When intermetallic TaNiIrAl (I-4m2) is calculated with r²SCAN + spin-orbit coupling, the orbital moments (spins along c, Ta) is 0.000 μB, the orbital moments (spins along c, Ir) is 0.033 μB and the orbital moments (spins along a, Ir) is 0.007 μB.

We ran hybrid DFT (HSE06) on interstitial Ni in amorphous Si2N2O (remark: this method missed its lab check in oxides; a learned potential made the glass; often inside a band) and found that its standard deviation over sites of the vertical level above valence band (charge +1 to +2) is 0.34 eV.

When Sc2NbCo2 (Immm) is calculated with r²SCAN + spin-orbit coupling, the orbital moments (spins along [1 0 0.07], Sc) is -0.004 μB, the orbital moments (spins along [1 0 0.07], Co) is 0.032 μB, the orbital moments (spins along [−0.36 0 1], Sc) is -0.001 μB and the orbital moments (spins along [−0.36 0 1], Co) is 0.022 μB.

When strontium titanium iridium oxide (Sr₂TiIrO₆) (C2/m) is calculated with DFT (r2SCAN), the Curie temperature is 202 K, the mean field temperature is 310 K, the Curie Weiss temperature is 310 K and the magnon bandwidth is 236 meV.

When iridium zinc boride (Ir₂ZnB₂) (I4/mmm) is calculated with HSE06 + spin-orbit coupling, the undoped conductivity over relaxation time (a, 300 K) is 140 ×10¹⁸ per Ω m s, the undoped conductivity over relaxation time (a, 600 K) is 160 ×10¹⁸ per Ω m s, the undoped conductivity over relaxation time (a, 900 K) is 180 ×10¹⁸ per Ω m s, the undoped conductivity over relaxation time (c, 300 K) is 12 ×10¹⁸ per Ω m s, the undoped conductivity over relaxation time (c, 600 K) is 13 ×10¹⁸ per Ω m s and the undoped conductivity over relaxation time (c, 900 K) is 15 ×10¹⁸ per Ω m s.

When Fe₆Ge₂N (P4/mmm) is calculated with r²SCAN + spin-orbit coupling, the magnetic anisotropy constant is -0.41 MJ/m³ and the magnetic anisotropy energy is -0.045 meV per magnetic atom.

We ran r²SCAN with HSE06 band edges on interstitial Ti (Tiᵢ) in dolomite-type BaTiB₂O₆ (R-3) (remark: further charges may be stable; The perfect crystal gains by a distortion that a defect or a carrier set off in another calculation, so it is probably unstable at 0 K, and these numbers are for the undistorted form) and found that its transition level below conduction band (+3/+2) is 0.94 eV.

When scandium iridium oxide (Sc₆IrO₁₂) (R-3) is calculated with DFT (r2SCAN), the quadrupole coupling size (Ir) is 162 MHz and the highest NQR line (Ir) is 80.9 MHz.

When interstitial O (Oᵢ) in strontium zirconium oxide (Sr₂Zr₇O₁₆) (R-3) (in the growth that favours it most) is calculated with r²SCAN with HSE06 band edges (remark: further charges may be stable), the formation energy with Fermi level at valence band top (charge +2) is 0.49 eV.

When WPt2 (Cmcm) is calculated with DFT (r2SCAN), the field gradient Vzz (Pt) is -1.08 ×10²¹ V/m² and the field gradient's asymmetry (Pt) is 0.18.

We ran DFT (r2SCAN) on intermetallic Y₃AuZn (Cmcm) and found that its electrons outside the atoms per formula unit is 0.18.

We ran DFT (r2SCAN) on intermetallic Sc₅Mg₂Ni₂Au (P4/mbm) and found that its field gradient Vzz (Au) is 11.6 ×10²¹ V/m², its field gradient's asymmetry (Au) is 0.00, its quadrupole coupling size (Au) is 154 MHz and its highest NQR line (Au) is 76.8 MHz.

We ran DFT (r2SCAN) on MgIrB4 (Pbam) and found that its quadrupole coupling size (Ir) is 167 MHz and its highest NQR line (Ir) is 85.1 MHz.

When CuS on 4H-SiC(0001) is calculated with r²SCAN with HSE06 band edges (remark: this method failed its lab check), the electron barrier is 0.68 eV.

When Pd on Pt's site in MgPd2PtO6 (Cmmm) (in equilibrium with the phases into which the crystal would decompose) is calculated with r²SCAN with HSE06 band edges (remark: further charges may be stable; Its formation energy is below zero at every Fermi level, so either the crystal takes up this defect in bulk, or a competing phase that would limit it isn't listed), the formation energy with Fermi level in mid gap is -0.37 eV.

When a TaN/Ga₂AsSb(110) Schottky contact is calculated with DFT (r2SCAN), the interface energy is 0.82 J/m².

We ran DFT (r2SCAN) on intermetallic V₆NiRu₅ (Imm2) and found that its energy of formation is -0.3 eV/atom.

When a Ge monovacancy (VGe) in orthorhombic CdCu₂GeS₄ is calculated with hybrid DFT (HSE06), the transition level below conduction band (-2/-3) is 0.02 eV.

We ran DFT (r2SCAN) on intermetallic TiV₅Ga₂ (P-4m2) and found that its Curie Weiss temperature is -90 K.

When barium nickel phosphide (BaNi₆P₂) (P4/mmm) is calculated with r²SCAN + spin-orbit coupling, the magnetic anisotropy constant is -0.30 MJ/m³ and the magnetic anisotropy energy is -0.25 meV per magnetic atom.

We ran r²SCAN+rVV10 on Cs₈I₃Br₄ (C2/m) and found that its electron mass (along b) is 0.62 m_e, its electron mass (along a) is 0.63 m_e and its electron mass (normal to the ab plane) is 2.4 m_e.

We ran DFT (r2SCAN) on the 193Ir Mössbauer spectrum of K2Tl2IrO6 (C2/m) and found that its quadrupole splitting (Ir) is 1.91 mm/s, its field gradient Vzz (Ir) is 12.3 ×10²¹ V/m² and its field gradient's asymmetry (Ir) is 0.16.

When Co7Pd (P-6m2) is calculated with r²SCAN + spin-orbit coupling, the orbital moments (spins along c, Pd) is 0.025 μB and the orbital moments (spins along a, Pd) is 0.026 μB.

We ran DFT (r2SCAN) on a neutral Hf monovacancy (VHf) in ordered Hf₀.₅Ti₁.₅P (I4mm) (Hf-rich) (remark: ends as Ti on Hf's site beside a vacancy of Ti) and found that its defect formation energy is 1.2 eV.

When barium iridium silicide (BaIrSi) (P4/nmm) is calculated with r²SCAN+rVV10, the cohesive energy is 5.69 eV/atom, the states at Fermi level is 0.44 per eV per atom and the unenhanced Sommerfeld coefficient is 3.12 mJ/(mol K²).

We ran r²SCAN + spin-orbit coupling on intermetallic Nb₂Fe₃Sn (P6₃/mmc) and found that its orbital moments (spins along c, Nb) is 0.002 μB, its orbital moments (spins along c, Fe) is 0.054 μB and its orbital moments (spins along a, Fe) is 0.058 μB.

We ran DFT (r2SCAN) on sodium magnesium osmium hydride (NaMg₄Os₂H₁₃) (P6₃/mmc) and found that its field gradient Vzz (Os) is 1.67 ×10²¹ V/m² and its field gradient's asymmetry (Os) is 0.00.

When Mn₂FeP₃O₁₂ (C2/c) (at 300 K) is calculated with r²SCAN+U, the frequency below which heat is carried in 100 nm grains (50%) is 87 cm-1.

We ran hybrid DFT (HSE06) on Ni3TiS4 (P-43m) and found that its calculated band gap is 1.1 eV.

We ran r²SCAN+rVV10 on gold selenide (AuSe₃) (Pnma) and found that its field gradient Vzz (Au) is 27.7 ×10²¹ V/m², its field gradient's asymmetry (Au) is 0.24, its quadrupole coupling size (Au) is 367 MHz and its highest NQR line (Au) is 185 MHz.

When Fe₂Sr₃O₅Br₂ (I4/mmm) is calculated with r²SCAN + spin-orbit coupling, the orbital moments (spins along c, Fe) is 0.018 μB and the orbital moments (spins along [110], Fe) is 0.018 μB.

We ran r²SCAN+rVV10 on Rb3Au3Bi2 (R-3m) and found that its field gradient Vzz (Au) is -37.2 ×10²¹ V/m², its field gradient's asymmetry (Au) is 0.26, its quadrupole coupling size (Au) is 493 MHz and its highest NQR line (Au) is 249 MHz.